First-principles data

Crystal  Case  Theory  Remark  Result
decomposition of adsorbed CH3CH2CH2 to adsorbed CH3CHCH2 and adsorbed H on the silicon-terminated (10-11) face of hexagonal MoSi2  -  harmonic transition-state theory on rev-vdW-DF2  this method missed its lab check on barriers; the surface itself rearranges; the barrier may be too low, as DFT didn't follow the whole path  log10(k1/s⁻¹), forward step, T = 200 °C 0.5; log10(k1/s⁻¹), forward step, T = 300 °C 2.6; log10(k1/s⁻¹), forward step, T = 400 °C 4.0; log10 of the site-normalized backward rate constant in s⁻¹ at unit coverages, 300 °C 0.7
(CH3)3CN(a) → CH3C(CH3)CH3(a) + N(a) on the Si-terminated (112) face of the tetragonal polymorph of WSi2  -  harmonic transition-state theory on optB88-vdW//rev-vdW-DF2  the same calculation in rev-vdW-DF2 missed its lab check on barriers; the saddle is mainly another motion than the bond's breaking  log10(k1/s⁻¹), forward step, T = 200 °C 0.7; log10(k1/s⁻¹), forward step, T = 300 °C 3.2; log10(k1/s⁻¹), forward step, T = 400 °C 4.9; log10 of the site-normalized backward rate constant in s⁻¹ at unit coverages, 300 °C -4.2
reaction Mo(acac)* → Mo* + acac* on Mo(321)  acac: acetylacetonate  harmonic transition-state theory on rev-vdW-DF2  this method missed its lab check on barriers  log10(k1/s⁻¹), forward step, T = 200 °C 7.7; log10(k1/s⁻¹), forward step, T = 300 °C 8.7; log10(k1/s⁻¹), forward step, T = 400 °C 9.5; log10 of the site-normalized backward rate constant in s⁻¹ at unit coverages, 300 °C 8.6
the reaction cyclo[CH(SiI3)CHCHCHCH]* → (Cp)* + SiI3* on Si-terminated Mo3Si(110)  -  harmonic transition-state theory on optB88-vdW//rev-vdW-DF2  the same calculation in rev-vdW-DF2 missed its lab check on barriers  log10(k1/s⁻¹), forward step, T = 200 °C 8.6; log10(k1/s⁻¹), forward step, T = 300 °C 9.3; log10(k1/s⁻¹), forward step, T = 400 °C 9.9; log10 of the site-normalized backward rate constant in s⁻¹ at unit coverages, 300 °C 3.9; log10 of the reactive uptake coefficient per gas-surface collision at T = 300 °C 0.0
loss of chlorine to the surface, cyclo[CH(SiCl3)CHCHCHCH]* → cyclo[CH(SiCl2)CHCHCHCH]* + Cl*, on Ni-terminated δ-Ni2Si(100) (axes b < a < c)  -  harmonic transition-state theory on rev-vdW-DF2  this method missed its lab check on barriers; the barrier may be too low, as DFT didn't follow the whole path  log10(k1/s⁻¹), forward step, T = 200 °C 0.3; log10(k1/s⁻¹), forward step, T = 300 °C 2.5; log10(k1/s⁻¹), forward step, T = 400 °C 4.1; log10 of the site-normalized backward rate constant in s⁻¹ at unit coverages, 300 °C -7.7; log10 of the reactive uptake coefficient per gas-surface collision at T = 300 °C 0.0
breakdown of CH3NC(CH3)(O)O already adsorbed on copper (111) into CH3C(O)O* and CH3N*  -  harmonic transition-state theory on RPBE//rev-vdW-DF2  -  log10(k1/s⁻¹), forward step, T = 200 °C 11.0; log10(k1/s⁻¹), forward step, T = 300 °C 11.5; log10(k1/s⁻¹), forward step, T = 400 °C 11.8; log10 of the site-normalized backward rate constant in s⁻¹ at unit coverages, 300 °C -6.2
the reaction BBB* → B2* + B* on Al/Ir-terminated IrAl(110)  -  harmonic transition-state theory on rev-vdW-DF2  this method missed its lab check on barriers  log10(k1/s⁻¹), forward step, T = 200 °C 1.3; log10(k1/s⁻¹), forward step, T = 300 °C 3.3; log10(k1/s⁻¹), forward step, T = 400 °C 4.8; log10 of the site-normalized backward rate constant in s⁻¹ at unit coverages, 300 °C 5.5
surface reaction CH3C(C)O_ads → CH3CO_ads + C_ads over Ni(111)  -  harmonic transition-state theory on rev-vdW-DF2  this method missed its lab check on barriers  log10(k1/s⁻¹), forward step, T = 200 °C 1.1; log10(k1/s⁻¹), forward step, T = 300 °C 3.1; log10(k1/s⁻¹), forward step, T = 400 °C 4.5; log10 of the site-normalized backward rate constant in s⁻¹ at unit coverages, 300 °C 7.1
reaction Ti(Cp)* + H* → Ti* + CpH* on Al-terminated Al3Ti(110)  -  harmonic transition-state theory on RPBE//rev-vdW-DF2  the saddle is only one stage's, and another may be higher; DFT didn't follow the whole path  log10(kf/s⁻¹) at 200 °C, per site at unit coverages -18.0; log10(kf/s⁻¹) at 300 °C, per site at unit coverages -12.7; log10(kf/s⁻¹) at 400 °C, per site at unit coverages -9.0; log10 of the site-normalized backward rate constant in s⁻¹ at unit coverages, 300 °C 7.3
reaction Ru(chd)(CO)3* → Ru(cyclo[CH2CHCHCHCHCH])(CO)3* + H* on Ru(0001) precovered with 10.1 H per nm²  1.59 nm² cell, chd: 1,3-cyclohexadiene  harmonic transition-state theory on optB88-vdW//rev-vdW-DF2  the same calculation in rev-vdW-DF2 missed its lab check on clean surfaces' barriers; the search may have missed a lower arrangement of the layer; may be too fast, as any rise to the separated fragments isn't counted  log10(k1/s⁻¹), forward step, T = 200 °C 6.2; log10(k1/s⁻¹), forward step, T = 300 °C 7.7; log10(k1/s⁻¹), forward step, T = 400 °C 8.7; log10 of the reactive sticking coefficient at 300 °C, neglecting site blocking by the layer 0.0
reaction TaCp(CO)3* → Ta(CO)3* + (Cp)* on Si-terminated TaSi2(10-12)  -  harmonic transition-state theory on RPBE//rev-vdW-DF2  the surface itself rearranges; the barrier may be far too high, as the path may not begin at the reactant's lowest pose; no saddle was found on the path  log10(k1/s⁻¹), forward step, T = 200 °C -1.7; log10(k1/s⁻¹), forward step, T = 300 °C 1.2; log10(k1/s⁻¹), forward step, T = 400 °C 3.3; log10 of the site-normalized backward rate constant in s⁻¹ at unit coverages, 300 °C -0.8
reaction Al(hfac)(CH3)2* → Al(hfac)(CH3)* + CH3* on Al-terminated θ-CuAl2(001)  hfac: hexafluoroacetylacetonate  harmonic transition-state theory on optB88-vdW//rev-vdW-DF2  the same calculation in rev-vdW-DF2 missed its lab check on barriers; the barrier may be too low, as DFT didn't follow the whole path  log10(k1/s⁻¹), forward step, T = 200 °C 6.6; log10(k1/s⁻¹), forward step, T = 300 °C 7.7; log10(k1/s⁻¹), forward step, T = 400 °C 8.4; log10 of the site-normalized backward rate constant in s⁻¹ at unit coverages, 300 °C 3.6; log10 of the reactive uptake coefficient per gas-surface collision at T = 300 °C 0.0
H–acac bond cleavage in adsorbed Hacac to give acac* and H* on the (0001) face of Co  Hacac: acetylacetone (enol), acac: acetylacetonate  harmonic transition-state theory on r²SCAN+rVV10//rev-vdW-DF2  the same calculation in rev-vdW-DF2 missed its lab check on barriers  log10(k1/s⁻¹), forward step, T = 200 °C 6.8; log10(k1/s⁻¹), forward step, T = 300 °C 8.0; log10(k1/s⁻¹), forward step, T = 400 °C 8.8; log10 of the site-normalized backward rate constant in s⁻¹ at unit coverages, 300 °C -1.2; log10 of the reactive uptake coefficient per gas-surface collision at T = 300 °C -0.2
TaBr5(ad) + Al(N(CH3)2)3(ad) → TaBr4(ad) + Al(N(CH3)2)3Br(ad) on Al3Ta(110) (Al-terminated)  -  harmonic transition-state theory on RPBE//rev-vdW-DF2  -  log10(kf/s⁻¹) at 200 °C, per site at unit coverages 0.3; log10(kf/s⁻¹) at 300 °C, per site at unit coverages 2.6; log10(kf/s⁻¹) at 400 °C, per site at unit coverages 4.2; log10 of the site-normalized backward rate constant in s⁻¹ at unit coverages, 300 °C -0.7
breakdown of CHCHC already adsorbed on rhodium (211) into CHC* and CH*  -  harmonic transition-state theory on r²SCAN+rVV10//rev-vdW-DF2  the same calculation in rev-vdW-DF2 missed its lab check on barriers; the slab's lower magnetic state isn't used  log10(k1/s⁻¹), forward step, T = 200 °C 0.2; log10(k1/s⁻¹), forward step, T = 300 °C 2.5; log10(k1/s⁻¹), forward step, T = 400 °C 4.1; log10 of the site-normalized backward rate constant in s⁻¹ at unit coverages, 300 °C -3.0
HN(CH3)2 ligand loss from Mo(HN(CH3)2)(NH2)* to give Mo(NH2)* and HN(CH3)2* on the Mo/N-terminated β-Mo2N(001) surface  -  harmonic transition-state theory on optB88-vdW//rev-vdW-DF2  the same calculation in rev-vdW-DF2 missed its lab check on barriers  log10(k1/s⁻¹), forward step, T = 200 °C 5.6; log10(k1/s⁻¹), forward step, T = 300 °C 6.8; log10(k1/s⁻¹), forward step, T = 400 °C 7.7; log10 of the site-normalized backward rate constant in s⁻¹ at unit coverages, 300 °C 8.4
surface dissociation step CH2CH* + * → CH2C* + H* on Al/Sc-terminated Al3Sc(111)  -  harmonic transition-state theory on optB88-vdW//rev-vdW-DF2  the same calculation in rev-vdW-DF2 missed its lab check on barriers  log10(k1/s⁻¹), forward step, T = 200 °C 3.8; log10(k1/s⁻¹), forward step, T = 300 °C 5.6; log10(k1/s⁻¹), forward step, T = 400 °C 6.8; log10 of the site-normalized backward rate constant in s⁻¹ at unit coverages, 300 °C 3.1
SiHN(CH3)2* → SiN(CH3)2* + H* on the Si/Ti-terminated C54-TiSi2(131) surface (lattice parameters a < b < c)  -  harmonic transition-state theory on r²SCAN+rVV10//rev-vdW-DF2  the same calculation in rev-vdW-DF2 missed its lab check on barriers  log10(k1/s⁻¹), forward step, T = 200 °C 7.8; log10(k1/s⁻¹), forward step, T = 300 °C 8.8; log10(k1/s⁻¹), forward step, T = 400 °C 9.6; log10 of the site-normalized backward rate constant in s⁻¹ at unit coverages, 300 °C 9.1
splitting of chemisorbed CH2 into adsorbed CH and a hydrogen adatom on Si-terminated Mo5Si3(110)  -  harmonic transition-state theory on r²SCAN+rVV10//rev-vdW-DF2  the same calculation in rev-vdW-DF2 missed its lab check on barriers  log10(k1/s⁻¹), forward step, T = 200 °C 7.6; log10(k1/s⁻¹), forward step, T = 300 °C 8.6; log10(k1/s⁻¹), forward step, T = 400 °C 9.2; log10 of the site-normalized backward rate constant in s⁻¹ at unit coverages, 300 °C 6.0
CH2CCH* dissociation to CH2CC* + H* over ε-TaN(10-11) with N termination  -  harmonic transition-state theory on RPBE//rev-vdW-DF2  -  log10(k1/s⁻¹), forward step, T = 200 °C 3.3; log10(k1/s⁻¹), forward step, T = 300 °C 5.1; log10(k1/s⁻¹), forward step, T = 400 °C 6.3; log10 of the site-normalized backward rate constant in s⁻¹ at unit coverages, 300 °C 4.2
the reaction HfNBr* + H* → HfN* + HBr* on Hf/N-terminated HfN(100)  -  harmonic transition-state theory on rev-vdW-DF2  this method missed its lab check on barriers; the program warned about an electronic state; freeing the products takes more than this barrier; only an estimate, as no saddle converged; a reactant or product has no intact minimum  log10(kf/s⁻¹) at 200 °C, per site at unit coverages -19.1; log10(kf/s⁻¹) at 300 °C, per site at unit coverages -13.4; log10(kf/s⁻¹) at 400 °C, per site at unit coverages -9.4
CHC* → CH* + C* on Ni/Si-terminated NiSi(111)  -  harmonic transition-state theory on RPBE//rev-vdW-DF2  the saddle has no imaginary mode on a rigid slab; the surface itself rearranges; the barrier may be too low, as DFT didn't follow the whole path  log10(k1/s⁻¹), forward step, T = 200 °C -3.2; log10(k1/s⁻¹), forward step, T = 300 °C -0.4; log10(k1/s⁻¹), forward step, T = 400 °C 1.7
the reaction CH2C* + O* → CHC* + OH* on Ir(111)  -  harmonic transition-state theory on rev-vdW-DF2  this method missed its lab check on barriers  log10(kf/s⁻¹) at 200 °C, per site at unit coverages -2.4; log10(kf/s⁻¹) at 300 °C, per site at unit coverages 0.4; log10(kf/s⁻¹) at 400 °C, per site at unit coverages 2.3; log10 of the site-normalized backward rate constant in s⁻¹ at unit coverages, 300 °C 7.5
bond scission in adsorbed SiH2OC(CH3)(CHC(CH3)(O)) yielding the adsorbates SiHOC(CH3)(CHC(CH3)(O)) and H on the Si-terminated (011) facet of IrSi (cell edges b < a < c)  -  harmonic transition-state theory on rev-vdW-DF2  this method missed its lab check on barriers  log10(k1/s⁻¹), forward step, T = 200 °C 11.8; log10(k1/s⁻¹), forward step, T = 300 °C 12.0; log10(k1/s⁻¹), forward step, T = 400 °C 12.2; log10 of the site-normalized backward rate constant in s⁻¹ at unit coverages, 300 °C 9.9
splitting of CH3C(CH)NC* into CH3CCH* + CN* on the mixed cobalt/silicon-terminated CoSi(100) surface  -  harmonic transition-state theory on rev-vdW-DF2  this method missed its lab check on barriers  log10(k1/s⁻¹), forward step, T = 200 °C 3.0; log10(k1/s⁻¹), forward step, T = 300 °C 4.7; log10(k1/s⁻¹), forward step, T = 400 °C 5.9; log10 of the site-normalized backward rate constant in s⁻¹ at unit coverages, 300 °C 7.7
SiCl2CH2CHCH2* -> SiClCH2CHCH2* + Cl* on RhSi(011) with the MnP structure, Si-terminated, in the b < a < c setting  -  harmonic transition-state theory on RPBE//rev-vdW-DF2  no saddle, as the path falls straight to the products  log10(k1/s⁻¹), forward step, T = 200 °C 12.4; log10(k1/s⁻¹), forward step, T = 300 °C 12.5; log10(k1/s⁻¹), forward step, T = 400 °C 12.6; log10 of the site-normalized backward rate constant in s⁻¹ at unit coverages, 300 °C 7.8
SiH2CH2CHCH2* → CH2CHCH2* + SiH2* reaction on silicon-terminated PtSi(011) (axes b < a < c)  -  harmonic transition-state theory on r²SCAN+rVV10//rev-vdW-DF2  the same calculation in rev-vdW-DF2 missed its lab check on barriers  log10(k1/s⁻¹), forward step, T = 200 °C 4.3; log10(k1/s⁻¹), forward step, T = 300 °C 6.1; log10(k1/s⁻¹), forward step, T = 400 °C 7.3; log10 of the site-normalized backward rate constant in s⁻¹ at unit coverages, 300 °C 5.8
the reaction NiCl2* → NiCl* + Cl* on Al/Ni-terminated NiAl(110)  -  harmonic transition-state theory on r²SCAN+rVV10//rev-vdW-DF2  the same calculation in rev-vdW-DF2 missed its lab check on barriers  log10(k1/s⁻¹), forward step, T = 200 °C 10.1; log10(k1/s⁻¹), forward step, T = 300 °C 10.4; log10(k1/s⁻¹), forward step, T = 400 °C 10.7; log10 of the site-normalized backward rate constant in s⁻¹ at unit coverages, 300 °C 11.5; log10 of the reactive uptake coefficient per gas-surface collision at T = 300 °C 0.0
decomposition of surface-bound AlH(CH3) to surface-bound AlH and CH3 on aluminum-terminated RuAl(100)  -  harmonic transition-state theory on r²SCAN+rVV10//rev-vdW-DF2  the same calculation in rev-vdW-DF2 missed its lab check on barriers  log10(k1/s⁻¹), forward step, T = 200 °C 4.7; log10(k1/s⁻¹), forward step, T = 300 °C 6.1; log10(k1/s⁻¹), forward step, T = 400 °C 7.1; log10 of the site-normalized backward rate constant in s⁻¹ at unit coverages, 300 °C 9.4
the reaction Co(iPr-amd)2* + H* → Co(iPr-amd)* + HiPr-amd* on Al/Co-terminated CoAl(110)  HiPr-amd: N,N'-diisopropylacetamidine, iPr-amd: N,N'-diisopropylacetamidinate  harmonic transition-state theory on rev-vdW-DF2  this method missed its lab check on barriers; the program warned about an electronic state  log10(kf/s⁻¹) at 200 °C, per site at unit coverages -10.9; log10(kf/s⁻¹) at 300 °C, per site at unit coverages -7.0; log10(kf/s⁻¹) at 400 °C, per site at unit coverages -4.3; log10 of the site-normalized backward rate constant in s⁻¹ at unit coverages, 300 °C -10.2
splitting of chemisorbed CH2CC into adsorbed CHCC and a hydrogen adatom on Si-terminated NiSi2(111)  -  harmonic transition-state theory on RPBE//rev-vdW-DF2  -  log10(k1/s⁻¹), forward step, T = 200 °C -3.5; log10(k1/s⁻¹), forward step, T = 300 °C -0.6; log10(k1/s⁻¹), forward step, T = 400 °C 1.5; log10 of the site-normalized backward rate constant in s⁻¹ at unit coverages, 300 °C 3.8
the reaction (CH3)3CNH2* → (CH3)3CNH* + H* on W(110)  -  harmonic transition-state theory on r²SCAN+rVV10//rev-vdW-DF2  the same calculation in rev-vdW-DF2 missed its lab check on barriers  log10(k1/s⁻¹), forward step, T = 200 °C 6.3; log10(k1/s⁻¹), forward step, T = 300 °C 7.4; log10(k1/s⁻¹), forward step, T = 400 °C 8.2; log10 of the site-normalized backward rate constant in s⁻¹ at unit coverages, 300 °C -2.2; log10 of the reactive uptake coefficient per gas-surface collision at T = 300 °C 0.0